First-principles data

substrate-free HfO2 film with a thickness of 2 cation layers, cut parallel to the (001) plane of the polar Pca21 crystal, polarization along c, per 26 Å² cell: 2 H2O on each side, 1 H⁺ removed from the positive side and added to the negative side by HSE06 on r2SCAN+rVV10 geometries (remark: not checked against measurements) => γ_surf (mean of both faces, relative to the crystal and free H2O at 0 K) -0.1 J/m^2, relative energy (references: bulk monoclinic P21/c and free H2O, 0 K) -8.9 meV per cation, bulk energy of the parent phase with respect to monoclinic P21/c bulk 72.4 meV per cation